Computed values

Q: What does r²SCAN give for a Te substitutional on O (TeO) in bixbyite diindium trioxide (space group Ia-3, #206) (charge +2, atom: In with 4 O at 2.05 to 2.17 Å and 1 Te at 2.60 Å, 2.6 Å from the defect)?
A: The ground-state Bader charge of In is 1.69 e and the defect-induced change in the Bader charge on indium is -0.24 e.